{"formula": "Hf4SnC2Se", "sg": "P-6m2, no. 187", "xc": "DFT-HSE06", "volume per atom [Å^3/atom]": 17}
{"formula": "NiAs-type CoS", "xc": "PET-OMat-S (machine-learned potential)", "frequency of the highest optical mode at Γ in the computed cell [cm⁻¹]": 359.3}
{"formula": "ordered Cd0.6Mg0.4S0.2Te0.8", "sg": "R3m, no. 160", "xc": "DFT-r2SCAN", "harmonic average of the effective mass of holes over crystal directions [m0]": 0.338}
{"formula": "ordered Ge0.125Si0.875", "sg": "Cmm2, no. 35", "xc": "DFT-r2SCAN", "crystal density [g/cm³]": 2.595, "average distance from each atom to its closest neighbor [Å]": 2.352, "cell length a [Å]": 3.859, "b-axis length [Å]": 9.422, "c [Å]": 9.476, "average nearest-neighbor distance at the 4-coordinate Ge site [Å]": 2.402}
{"formula": "BaCd2AgSi", "sg": "I4mm", "xc": "PET-OMAD-S (machine-learned potential)", "remark": "without LO-TO splitting", "top zone-centre optical mode [cm⁻¹]": 257}
{"formula": "Pd3Pt5B4", "sg": "Cm, no. 8", "xc": "DFT-r2SCAN", "E_form [eV per atom]": -0.3}
{"formula": "Fe3InSn2", "sg": "P6/mmm", "xc": "DFT-r2SCAN", "remark": "not the ground state", "computed bandgap [eV]": 0.0}
{"formula": "TiAg", "sg": "Pmma, no. 51", "case": "(010) in-plane biaxial strain of -1.2%", "xc": "EAM (force field)", "elastic strain energy [meV atom⁻¹]": 2.805, "average in-plane stress (tensile positive) [GPa]": -2.089}
{"formula": "HfPtS3Te", "sg": "P3m1", "xc": "HSE06+D3(BJ)", "second-order elastic constant C13 [GPa]": 22.38, "second-order elastic constant C33 [GPa]": 50.01, "second-order elastic constant C44 [GPa]": 20.74, "Hill-averaged Poisson ratio": 0.234}
{"formula": "anti-K2NiF4-type Ca4P2O", "xc": "DFT-PBEsol", "remark": "without LO-TO splitting", "top zone-centre optical mode [cm⁻¹]": 463}
{"formula": "Ba4MgAl", "sg": "P4/mmm", "xc": "HISS", "computed bandgap [eV]": 0.0}
{"formula": "FeGaSi", "sg": "F-43m, no. 216", "case": "in the unit cell of FeGaGe", "xc": "DFT-PBEsol", "remark": "without LO-TO splitting", "top zone-centre optical mode [cm⁻¹]": 252}
{"formula": "LaAgCdSb2", "sg": "P3m1", "case": "at 4 GPa", "xc": "DFT-r2SCAN", "remark": "without LO-TO splitting", "top zone-centre optical mode [cm⁻¹]": 158}
{"formula": "ordered CsMg0.5Cd0.5Br3", "sg": "Fm-3m, no. 225", "xc": "DFT-r2SCAN", "computed bandgap [eV]": 2.2}
{"formula": "Cu2In", "sg": "Fd-3m, no. 227", "xc": "DFT-HSE06", "lowest zone-centre optic mode frequency (negative when imaginary) [cm⁻¹]": 64.94}
{"formula": "MgZn2S3", "sg": "R3m, no. 160", "xc": "r2SCAN50", "computed bandgap [eV]": 6.4}